Q: What does optB88-vdW//rev-vdW-DF2 give for the reaction [CH3][N]1[SiH]2[N]([CH3])[C]12[CH3]* → [CH3][N]1[Si]2[N]([CH3])[C]12[CH3]* + H* on Ni(111) (remark: the same calculation in rev-vdW-DF2 missed its lab check; it probably has a faster way to split)?
A: The activation energy (Ea) relative to the adsorbed reactant state is 0.04 eV and the apparent activation energy relative to the gas-phase reactant is -3.51 eV.

Task: estimate the HSE06 ΔSCF on r²SCAN+rVV10 geometries result for a C atom (in C5H7O2; bonded to 3 H and C; 1.5 Å above the adsorbate-free surface's top heavy atom) of reacted acetylacetone (enol) (split into C5H7O2 (on Ga) and H (on O)) on hydroxylated β-Ga2O3(010), with 5.8 terminal OH and 5.8 bridging OH per nm² (coverage 0.73 per nm²) (remark: not checked against measurements; other products may be lower).
Answer: shift in carbon 1s binding energy from that of carbon bonded to 3 H and one C and lying 1.50 Å from its heavy neighbour in gaseous acetylacetone (Hacac) -0.95 eV

Q: What does r2SCAN give for the Mo_Cu–Ti_Cu defect pair in Cu (copper) [Fm-3m] (108-site supercell, pair separation 4.41 Å, lattice-site separation 4.37 Å, 2 common host neighbors)?
A: The d_min(Ti-Cu) is 2.56 Å and the offset Δr(Ti) from the lattice site is 0.02 Å.

Q: What does HSE06 on r²SCAN geometries give for In2O3 (space group Ia-3) with 4.17% of the O atoms replaced by S (1.9×10²¹ cm⁻³) (neutral dopants arranged periodically, fixed undoped r2SCAN cell, without spin-orbit interaction) (remark: not checked against measurements)?
A: The VBM shift upon doping, with host-core alignment is 0.014 eV, the Bloch character retained by the valence band edge is 94 %, the S character at the top of the valence band is 4.4 %, the CBM shift upon doping, with host-core alignment is 0.170 eV, the band-unfolding weight of the CBM state is 95 % and the S contribution to the conduction band minimum is 2.7 %.

Task: estimate the r2SCAN result for a Zn atom (bonded to 3 O; to 4 O without the defect; 1.65 Å from the defect) at an O vacancy (charge 0; the missing O was bonded to 1 Ga and 2 Zn; nearest metals Zn at 1.6 Å, Zn at 1.6 Å, Ga at 1.6 Å, Zn at 3.2 Å and Zn at 3.4 Å) in non-crystalline Ga-Zn oxide of metal composition Ga:Zn = 1:5 (remark: such values missed their lab check; a learned potential made the glass).
Answer: ⁶⁷Zn quadrupole coupling constant (C_Q) 39.1 MHz and electric-field-gradient (EFG) asymmetry η 0.30

Q: What does rev-vdW-DF2 give for the reaction Al(CH3)ClF* → AlClF* + CH3* on Al/Ru-terminated RuAl(110) (remark: this method missed its lab check)?
A: The activation energy (Ea) relative to the adsorbed reactant state is 0.19 eV and the apparent activation energy relative to the gas-phase reactant is -1.76 eV.

Q: What does r²SCAN+rVV10 give for the etch step (*Ge)2(*GeH)Ge(CH3) + H2O(g) → (*Ge)2Ge(CH3)(OH) + *GeH2 (H2O breaking the Ge-Ge dimer bond) on H-terminated Ge(100)-(2×1) (one H per dimer atom) (1.28 nm² slab model)?
A: The ΔZPE‡ (relative to the adsorbed state) is -0.01 eV, the ΔZPE (separated reactants → TS) is 0.04 eV, the ZPE correction to the reactant adsorption energy is 0.05 eV and the ZPE correction to the reaction energy (separated reactants → product) is -0.02 eV.

Q: What does transition-state theory with Eckart tunneling on PW6B95-D3(BJ)//ωB97X-D3(BJ) give for the homogeneous gas-phase protolytic reaction between Sn(OH)2Cl2 and H2O producing Sn(OH)3Cl and HCl (remark: the same calculation in ωB97M-V missed its lab check on rates)?
A: The log10 k at 100 °C (high-pressure limit, k in cm³ molecule⁻¹ s⁻¹) is -20.5, the log10 k at 200 °C (high-pressure limit, k in cm³ molecule⁻¹ s⁻¹) is -19.1, the log10 k at 300 °C (high-pressure limit, k in cm³ molecule⁻¹ s⁻¹) is -18.2 and the log10 k at 400 °C (high-pressure limit, k in cm³ molecule⁻¹ s⁻¹) is -17.6.

Q: What does HISS give for N on B's site in BN [F-43m] (net spin 1 μB at charge -1 and 0 μB at charge -2, in a metastable form at charge -2) (remark: such values missed their lab check)?
A: The vertical photoionisation energy for electron release from charge state -2 is 1.54 eV and the vertical emission energy for radiative hole capture at charge state -2 is 5.11 eV.

Task: estimate the r²SCAN molecular dynamics result for the recoil ejection of HfCl4 from the surface of reconstruction of clean monoclinic HfO2(001) in which 2 Cl were then put in place of O at 5.7 per nm² (collective kick of the HfCl4 unit (shared ligands in) along the surface normal, outward, 1 Hf–O and 2 Cl–Hf bonds to the surface, Hf at −1.98 Å relative to the highest atom, 1.06 nm² cell, 0 K) (remark: not checked against measurements).
Answer: estimated outward kinetic energy Ek retained by HfCl4 after ejection by a recoil of 4.328 eV 0.55 eV and estimated outward kinetic energy Ek retained by HfCl4 after ejection by a recoil of 6.089 eV 2.02 eV

Task: estimate the RPBE ΔSCF on r²SCAN+rVV10 geometries result for a surface Ti atom (bonded to 3 N, and to 2 O of the adsorbate; 0.1 Å above the adsorbate-free surface's top heavy atom) beside reacted RuO4 (split into Ru (on Ti) and 4 × O (on Ti)) on bare TiN(111), ending in Ti (coverage 1.08 per nm²) (remark: its lab check passed, but had no case like this; other products may be lower).
Answer: ΔEB(Ti 2p3/2) relative to the substrate line 0.08 eV

Task: estimate the ωB97M-V//ωB97X-D3(BJ) result for the gas-phase dissociation Ni(OH)(dmap)⁻ → Ni(dmap) + OH⁻ (dmap: 1-dimethylamino-2-propoxo) (remark: not checked against measurements).
Answer: ΔE of dissociation at 0 K 3.02 eV